First-principles data

crystal  system  functional  remark  initial-state Bader charge of Ir (no core hole) [e]  Bader charge on Ir in the core-hole state, including the charge of the hole [e]
pristine iridium (111) substrate  surface Ir atom (bonded to 9 Ir, and to P of the adsorbate; 0.1 Å above the adsorbate-free surface's top heavy atom) beside reacted PH3 (split into PH2 (on Ir) and H (on Ir)), 0.98 nm⁻² coverage  r2SCAN on r2SCAN+rVV10 geometries  other products may be lower  -0.14  -0.29